DFT results

Crystal; Space group; System; Method; Result
Tm2GeTe; R-3m; (10-14) surface; RPBE; "H adsorption energy (RPBE) 0.19 eV; RPBE adsorption energy of NH 0.00 eV; E_ads(H) − E_ads(NH) (RPBE) 0.20 eV"
orthorhombic GeIn₃O₆ (1 1 0); Cmc2₁; -; r²SCAN; E_surf 0.46 J/m2
orthorhombic GeNi₃Y₄; Pmm2; -; r²SCAN; theoretical band-gap energy 0.00 eV
monoclinic Hf₃S₆Sc (0 0 1); C2/m; -; r²SCAN+rVV10; WF 2.76 eV